Simulation summary

Formula	Space group	Theory	Remark	Relative energy E_rel (reference: I422 ordering) [meV/atom]
RbKP6	P4/nbm	LDA	doubtful: it includes the strain energy of another functional's geometry	-2.838